Simulation summary

Compound, Space group, Theory, avg. Im ε_inter for λ from 800 to 2500 nm
Fe₆RhPt, "P4/mmm, #123", r²SCAN, 39
PaNiRh₂, "P4/mmm, #123", r²SCAN, 16
ZrNbBi, I4/mmm, r²SCAN, 30
La₄PtTe₃, "Cmmm, #65", r2SCAN+rVV10, 15
CaIr₂Al₉, "P6/mmm, #191", r²SCAN, 15
Ti2Be17, R-3m, r²SCAN, 34
La₄Rh₂Pd, "I-42d, #122", r²SCAN, 42
Zr₂Ni₃CuIn₂, "P3m1, #156", r²SCAN, 27
Ca₃ScZr₂As₆, "C2/m, #12", r²SCAN, 12
Ti₂TaPt₅, "Ibam, #72", r²SCAN, 37
Sr₃Zn₃Ge₂, "Cmcm, #63", r²SCAN, 20
MgAg2Au2, C2/m, r²SCAN, 22